compound	system	functional	remark	mixing enthalpy ΔH_mix with respect to In2S3 and In2Te3 in the same 2D structure [meV per atom]
In2STe2	2D slab	PET-OMAD-S (machine-learned potential)	doubtful: the cell and its end members may not have kept one structure	68.09